Computed values

compound & functional & remark & shortest distance from O to its first shell of neighbours [Å] \\
\hline
monoclinic aluminum niobate & r2SCAN meta-GGA & doubtful: two programs disagree under PBEsol & 1.793 \\